Compound; Space group; Case; Theory; Remark; Substitution energy [eV]
Cs1 K3 Mg2 Pb2; No. 6; sodium-on-magnesium substitution, substitution level 1/8; r2SCAN meta-GGA; -; 0.43
AlB2-type scandium diboride; No. 191; tin-on-scandium substitution, substitution level 1/8; DFT (PBEsol); -; 4.42
Hf2 Se1 Te5 Zr1; No. 156; bismuth-on-hafnium substitution (next to 6 Te), substitution level 1/8; rVV10; -; 2.61
Ag4 Bi1 Sb3 Sr2; No. 21; arsenic-on-antimony substitution (4-fold site), substitution level 1/9; TM; doubtful: it includes the strain energy of another functional's geometry; 0.13